Calculated properties

Al2AsSb in P3m1
functional: PET-OMat-S+D3(BJ) (machine-learned potential)
bulk elastic modulus: 62 GPa

Sc3Mn2IrGe3 in Amm2
functional: PET-OMat-S (machine-learned potential)
bulk elastic modulus: 112 GPa